Relaxed structures from a DFT study of interstitial F near the interface of amorphous HfO2 on amorphous InGaZn4O7

They can include metastable forms and reference structures, such as a clean host or a free molecule. Learned potentials proposed many of the starting structures, and made any amorphous part.

A periodic cell (FGa22Hf80In22O314Zn88, charge -1), relaxed in HSE06:
527
Lattice="11 11 0 -11 11 0 0 0 26.5684" pbc="T T T"
O -6.599 8.574 0.105
O 4.365 8.621 0.145
O -0.068 7.107 0.54
O 2.93 6.496 0.646
O 2.917 17.466 0.62
O -0.112 18.157 0.55
In 1.479 13.555 0.81
In 1.473 2.505 0.866
O -4.231 8.954 0.91
O -1.287 9.5 0.872
O 6.733 8.957 0.981
O -1.204 20.523 1.046
Zn -3.668 7.087 1.101
Zn -10.777 10.795 1.116
Zn 0.15 10.802 1.056
Zn -3.644 18.092 1.085
O -4.84 5.528 1.318
Zn 5.93 12.747 1.306
O -4.847 16.552 1.329
Zn -8.139 8.367 1.389
Zn 2.84 8.38 1.437
Zn -5.088 12.772 1.405
O 1.227 15.501 1.423
O 1.285 4.474 1.463
O 1.839 9.975 1.51
In 8.002 10.504 1.514
O 5.111 10.949 1.522
O -5.84 10.961 1.508
O -9.105 9.959 1.583
In -3.024 10.499 1.55
Zn 4.408 17.04 1.93
Zn 4.407 6.065 1.953
O -0.124 12.604 2.001
O -0.093 1.599 2.053
Zn -0.832 7.916 2.171
Zn -7.656 11.072 2.204
Zn 3.3 11.078 2.171
Zn -0.806 18.92 2.229
O -3.166 12.416 2.277
O 7.877 12.356 2.392
O 2.621 12.898 2.432
Zn -5.463 9.152 2.495
Zn 5.516 9.168 2.545
O -8.35 12.879 2.488
O 5.458 14.133 2.568
O -5.568 14.197 2.598
O -2.095 4.093 2.704
Zn -4.076 4.328 2.687
O -2.108 15.114 2.692
Zn -4.085 15.377 2.704
Ga -1.671 2.334 2.802
O -2.565 7.224 2.777
Ga -1.692 13.357 2.753
O -2.564 18.221 2.787
O -6.766 7.808 2.852
O 4.203 7.825 2.888
Zn 1.486 5.172 3.206
Zn 1.486 16.165 3.174
O 3.468 5.427 3.612
O -3.944 9.948 3.569
O 7.03 9.938 3.605
O 3.473 16.416 3.588
Zn 1.019 1.849 3.748
O 0.12 6.498 3.666
Zn 0.995 12.86 3.7
In -7.238 14.226 3.732
In 3.771 14.206 3.687
O 0.135 17.495 3.682
O -0.744 9.164 3.919
O -6.985 10.566 4.044
O 3.974 10.621 4.037
O -0.737 20.148 3.995
In -1.953 5.684 4.122
In -1.948 16.691 4.127
O 1.752 3.542 4.446
Zn -2.788 8.641 4.391
Zn 8.201 8.639 4.393
Zn -5.194 11.227 4.406
Zn 5.798 11.254 4.378
O 1.751 14.534 4.412
O -0.994 1.875 4.539
O -1.032 12.877 4.491
O -3.915 4.88 4.609
Ga 3.627 7.061 4.596
O 2.184 8.354 4.614
O -3.906 15.878 4.63
Ga 3.65 18.059 4.563
O 2.207 19.338 4.622
Zn -0.861 10.939 4.722
Zn 10.127 10.934 4.737
Ga 0.398 7.946 4.776
Ga 0.42 18.931 4.81
O 5.018 13.099 5.044
O -9.694 11.304 5.115
O 1.272 11.311 5.093
O -5.975 13.08 5.051
Ga -8.249 10.024 5.189
Ga 2.734 10.038 5.182
Zn -4.627 14.369 5.504
Zn 6.373 14.375 5.5
O -2.717 7.183 5.665
O -5.941 7.398 5.688
O 5.05 7.397 5.71
O -2.718 18.184 5.678
Zn 1.053 4.682 5.919
O -0.951 4.955 5.866
Zn 1.058 15.675 5.894
O -0.95 15.953 5.862
Zn -1.419 3.057 6.116
Zn -4.473 6.149 6.074
O -2.081 10.44 6.133
Zn -1.425 14.056 6.09
Zn -4.473 17.152 6.082
O 8.916 10.453 6.161
O 2.378 6.086 6.29
O 2.373 17.068 6.295
O -4.973 10.857 6.395
O 6.013 10.871 6.392
O 0.077 7.93 6.579
Ga 1.193 12.345 6.649
O 0.093 18.919 6.611
Ga 1.204 1.342 6.666
O -3.219 13.429 6.748
Zn -5.637 8.987 6.762
Zn 5.371 9 6.753
Zn -6.317 12.309 6.78
Zn 4.672 12.32 6.767
O 7.774 13.439 6.756
O 0.479 2.985 6.939
O -7.687 9.514 6.906
O 3.299 9.509 6.894
O 0.473 13.989 6.919
O -5.63 15.526 6.903
O 5.377 15.532 6.902
Ga -3.304 11.52 6.959
Ga 7.681 11.527 6.963
In -1.534 6.567 7.323
In -1.534 17.562 7.327
Zn -0.808 9.567 7.371
O -8.131 12.139 7.432
O 2.857 12.133 7.41
Zn -0.815 20.563 7.374
Zn 3.715 5.309 7.498
Zn 3.712 16.297 7.493
Zn 1.995 7.661 7.555
Zn 1.991 18.638 7.576
O 0.167 0.267 7.741
O 0.142 11.285 7.726
O -3.354 5.535 8.004
O -3.357 16.532 8.009
O -4.656 8.349 8.368
O 6.346 8.357 8.369
In -4.411 14.673 8.435
In 6.591 14.672 8.431
Ga -8.331 10.457 8.49
Ga 2.667 10.462 8.477
O -5.742 13.033 8.511
O 5.247 13.038 8.504
Zn 0.654 3.891 8.73
O -0.319 5.572 8.736
Zn 0.651 14.893 8.715
O -0.317 16.575 8.74
O -1.604 8.394 8.753
O 1.471 9.085 8.849
O -3.293 11.269 8.766
O 7.697 11.276 8.771
O -1.607 19.393 8.762
O 2.621 4.151 8.91
O 3.502 6.9 8.864
O 2.616 15.151 8.911
O 3.51 17.893 8.86
O 1.492 20.069 8.876
Zn -7.665 13.358 9.218
Zn 3.331 13.361 9.215
Ga 0.265 0.918 9.466
Zn -6.364 8.36 9.486
Zn 4.639 8.363 9.477
Ga 0.26 11.925 9.455
In -4.254 6.471 9.617
O -6.797 10.256 9.616
O 4.197 10.258 9.604
Zn -5.254 11.546 9.632
Zn 5.741 11.548 9.621
In -4.254 17.471 9.621
O -0.297 2.589 9.818
In -3.293 9.349 9.806
In 7.703 9.353 9.811
O 2.06 11.779 9.84
O -0.303 13.594 9.808
O -8.938 11.773 9.855
O -5.638 15.908 10.041
O 5.363 15.91 10.041
In -0.06 8.946 10.294
In -0.063 19.938 10.293
O -0.869 10.88 10.398
O 10.13 10.87 10.399
Zn -2.741 12.363 10.443
Zn 8.25 12.362 10.45
O -3.629 14.131 10.41
O 7.371 14.134 10.409
In 3.314 5.515 10.458
Ga -0.724 5.93 10.464
In 3.316 16.518 10.46
Ga -0.727 16.925 10.468
O -2.568 6.128 10.885
O -4.925 7.998 10.868
O 6.064 7.993 10.868
O -2.57 17.125 10.889
O -6.912 13.094 11.05
O 4.087 13.097 11.044
O 0.515 7.133 11.073
O -4.087 10.988 11.102
O 6.9 10.989 11.1
O 0.503 18.131 11.093
Zn -5.425 14.361 11.374
Zn 5.575 14.363 11.372
O -2.064 8.871 11.486
In -7.665 10.985 11.548
In 3.333 10.986 11.539
O -2.073 19.87 11.495
Zn -2.576 4.281 11.641
Zn -2.578 15.276 11.644
O -0.578 4.562 11.712
O -0.579 15.558 11.713
Zn -0.239 2.634 11.775
Zn -0.242 13.632 11.768
O -9.4 9.817 11.948
O 1.599 9.811 11.929
O 3.709 17.948 12.04
O 2.303 4.609 12.073
O 3.709 6.922 12.061
O 2.31 15.62 12.08
Zn 2.053 7.962 12.17
Zn -1.587 10.624 12.245
Zn 9.424 10.62 12.248
Zn 2.048 18.965 12.182
O -1.925 12.607 12.303
O 9.08 12.602 12.3
Zn -8.251 13.678 12.397
Zn 2.748 13.683 12.385
Zn -2.697 7.399 12.554
Ga -5.834 7.959 12.579
Ga 5.164 7.951 12.584
O -6.279 9.748 12.595
O 4.712 9.738 12.581
Zn -2.694 18.389 12.56
Zn 6.363 10.793 12.949
O 1.029 12.834 12.942
O 1.022 1.838 12.963
Zn -4.626 10.794 12.953
Zn 0.542 5.462 13.08
Zn 0.534 16.468 13.082
O -5.86 15.022 13.176
O 5.146 15.025 13.176
O -4.457 7.041 13.426
O 6.545 7.031 13.425
O -7.283 11.94 13.466
O 3.732 11.934 13.454
O -2.823 4.106 13.56
Zn 3.472 5.11 13.625
O -2.833 15.104 13.562
Zn 3.469 16.095 13.647
Zn -9.95 10.856 13.697
Zn 1.04 10.857 13.685
O 1.389 7.124 13.775
O -4.47 12.627 13.789
O 6.54 12.628 13.785
O 1.395 18.123 13.792
O -1.45 6.664 13.888
O -0.805 9.971 13.876
Ga -2.74 13.277 13.878
Ga 8.269 13.28 13.871
O -1.445 17.646 13.893
O -0.798 20.967 13.884
Zn -4.51 5.098 13.981
Zn -4.521 16.089 13.999
O -3.821 9.602 14.287
O 7.166 9.601 14.283
O 2.944 3.201 14.396
Zn -0.257 8.126 14.351
O 2.95 14.191 14.382
Zn -0.26 19.115 14.356
O -0.079 4.268 14.633
Zn -6.929 10.264 14.621
Zn 4.067 10.258 14.606
O -0.093 15.254 14.615
O -6.489 8.205 14.726
O 4.513 8.202 14.716
Hf -6.202 13.245 14.687
Hf 4.803 13.238 14.679
O -8.815 9.717 14.905
O 2.178 9.714 14.886
Hf 1.121 2.685 14.972
Hf 1.122 13.686 14.959
O -1.713 12.525 15.196
O 9.309 12.537 15.187
Hf -1.723 5.264 15.359
O 3.097 5.755 15.437
Hf 2.568 7.711 15.428
Hf -2.254 10.34 15.388
Hf 8.742 10.332 15.377
Hf -1.738 16.233 15.354
Hf 2.58 18.707 15.443
Hf -4.488 7.859 15.534
Hf 6.509 7.854 15.527
O 3.101 16.752 15.452
O -3.731 5.903 15.612
O -10.029 11.848 15.581
O 0.972 11.849 15.557
O -3.734 16.907 15.623
O -6.236 11.701 16.029
O 4.764 11.691 16.013
O -5.911 14.774 16.047
O -2.534 8.358 16.131
O 5.093 14.76 16.052
O -2.524 19.351 16.097
O -2.81 3.766 16.236
O 0.641 7.918 16.164
O -2.866 14.748 16.22
O 0.645 18.953 16.172
O 7.529 11.476 16.537
O -0.731 9.987 16.602
O -3.476 11.456 16.566
O -0.76 21 16.628
O 1.812 3.306 16.791
O 1.799 14.329 16.761
Hf -9.701 10.273 16.863
Hf 1.315 10.29 16.859
O -5.599 6.59 17.014
O 5.383 6.583 17.013
O -5.136 9.121 17.002
O 5.875 9.11 17.001
Hf 3.369 4.622 17.118
O -1.189 6.035 17.135
Hf 3.384 15.609 17.141
O -1.188 17.024 17.122
O -8.1 8.775 17.206
O 2.902 8.78 17.181
Hf 8.72 13.074 17.237
Hf -2.304 13.082 17.261
Hf -4.402 4.729 17.383
Hf -4.408 15.736 17.402
Hf -0.901 8.048 17.481
Hf -0.91 19.035 17.473
Hf -5.159 11.093 17.678
Hf 5.845 11.075 17.656
O 1.938 11.74 18.031
O -0.801 14.493 17.967
O -0.76 3.515 18.059
O -9.068 11.701 18.06
Hf -6.514 7.937 18.187
Hf 4.466 7.928 18.182
O -0.853 1.038 18.295
O 2.955 6.23 18.29
O -0.848 12.028 18.275
O 7.247 13.88 18.346
O 2.977 17.231 18.294
O -3.744 13.93 18.394
Hf 0.9 2.303 18.5
Hf 0.893 13.336 18.479
O -6.131 15.282 18.495
O 4.909 15.291 18.511
O 0.349 9.402 18.63
O -3.317 5.828 18.746
O 0.299 20.406 18.654
O -3.315 16.847 18.765
O -2.24 8.704 18.938
O 4.726 9.879 18.947
O -2.284 19.659 18.893
O -6.24 9.878 18.976
O 7.501 11.31 18.995
O -3.487 11.381 19.03
O 2.401 14.782 19.099
O 2.315 3.8 19.178
Hf -1.453 5.099 19.189
O -5.959 12.492 19.184
O 5.073 12.484 19.185
Hf -1.403 16.099 19.172
O 0.271 6.865 19.323
O 0.288 17.875 19.307
Hf 9.352 10.592 19.558
Hf -1.642 10.664 19.594
O -5.364 7.429 19.836
O 5.613 7.419 19.83
Hf 1.837 16.652 20.038
Hf 1.835 5.675 20.06
Hf -6.826 14.223 20.075
Hf 4.183 14.208 20.074
Hf -3.339 7.699 20.295
Hf 7.211 12.986 20.331
Hf -3.344 18.644 20.272
O -2.346 3.623 20.389
Hf 1.048 8.764 20.361
Hf -3.752 13.034 20.406
O -2.292 14.684 20.428
O 0.132 15.476 20.404
Hf 1.079 19.755 20.362
O 0.651 1.99 20.506
O -8.607 10.306 20.528
Hf -6.651 10.979 20.548
Hf 4.328 10.969 20.527
O 0.7 12.912 20.455
O 2.737 7.567 20.583
O 2.379 10.303 20.551
O 2.756 18.548 20.618
O -0.051 4.667 20.711
O 8.985 12.11 20.847
O -2.028 6.4 20.936
O -1.944 12.213 20.863
O -1.956 17.407 20.926
O -0.135 10.33 21.054
O 5.887 14.412 21.096
O -5.125 14.467 21.084
O -0.121 21.337 21.056
O 3.524 4.987 21.164
O 8.357 9.469 21.243
O -7.676 12.661 21.197
O 3.341 12.655 21.194
O 3.471 15.909 21.209
O -2.67 9.552 21.294
O -4.847 11.515 21.409
O 6.14 11.493 21.398
Hf -0.959 2.72 21.548
Hf -0.806 13.848 21.505
Hf -6.319 7.398 21.674
Hf 4.651 7.396 21.657
Hf -9.419 11.685 21.838
Hf 1.581 11.695 21.848
O -6.295 9.447 21.884
O 4.661 9.451 21.876
O -0.071 7.997 22.064
O -0.017 19.027 22.058
O -4.29 7.994 22.152
O 6.678 7.978 22.15
O 1.372 5.959 22.301
O 1.285 16.923 22.3
Hf -0.793 5.879 22.461
O -5.249 5.891 22.608
O 5.613 5.893 22.667
Hf -4.421 10.039 22.707
Hf 6.505 10.043 22.718
O -3.354 13.469 22.679
O 7.775 13.509 22.67
Hf -1.014 17.144 22.711
Hf -1.138 9.88 22.844
O 1.518 14.174 22.845
Hf -1.171 20.804 22.78
O -0.152 1.174 22.922
O -0.182 12.142 22.927
O 1.728 3.31 23.01
O -9.256 9.718 22.985
O 1.632 9.732 23.009
Hf -4.535 15.071 22.99
Hf 6.462 15.056 22.974
Hf 2.955 4.73 23.133
O -0.83 15.101 23.111
Hf 2.752 15.606 23.106
O -0.723 3.929 23.171
O 3.498 7.286 23.338
O 3.55 18.279 23.348
O -2.912 16.463 23.416
O -2.741 5.466 23.457
Hf 1.487 7.72 23.464
O 8.241 10.855 23.474
Hf 1.528 18.707 23.465
O -2.743 10.876 23.573
O -6.427 14.476 23.648
O 4.515 14.479 23.579
O -2.077 18.979 23.6
O -2.177 8.269 23.783
O -8.679 12.021 23.79
O 2.352 11.996 23.786
Hf -3.895 7.071 24.081
Hf 7.008 7.067 24.116
O 5.728 11.545 24.213
O -5.307 11.579 24.23
Hf 0.536 2.464 24.487
O -0.069 6.714 24.473
O 5.885 8.823 24.474
O -4.953 8.883 24.487
Hf 0.467 13.419 24.498
O -0.039 17.743 24.545
Hf -3.318 12.505 24.623
Hf 7.742 12.483 24.613
O -0.19 20.578 24.62
O -0.222 9.663 24.727
Hf 4.036 12.885 24.838
O 2.403 16.683 24.816
Zn -1.896 4.114 24.861
O 2.439 5.691 24.865
Hf -6.979 12.877 24.863
Zn -1.911 15.116 24.889
Hf -9.18 10.416 24.967
Hf 1.84 10.432 24.995
O 7.115 14.526 24.954
O -3.848 14.57 24.989
O -1.48 2.081 25.076
O -1.504 13.095 25.064
O -5.409 6.1 25.228
O 5.534 6.089 25.268
O 2.122 8.421 25.282
O 2.158 19.41 25.283
Hf -7.11 7.13 25.439
Hf 3.878 7.195 25.452
O 2.335 13.927 25.5
O 2.374 2.892 25.626
Hf -1.167 8.096 25.635
F 8.253 9.532 25.615
O -0.041 4.102 25.722
O -7.358 11.002 25.743
O 3.672 11.016 25.742
O -0.055 15.117 25.685
Hf -1.267 19.18 25.687
O -2.826 7.003 25.904
O -2.829 17.874 25.868
O 0.799 0.847 26.05
Hf -5.463 10.163 26.049
O 0.806 11.889 26.04
Hf 5.563 10.155 26.087
O -3.752 11.381 26.306
Zn -5.119 15.393 26.286
Zn 5.867 15.398 26.254
Hf 1.071 5.629 26.395
O 7.091 11.644 26.437
O -5.915 13.589 26.377
O 4.956 13.677 26.376
Hf 1.015 16.692 26.354
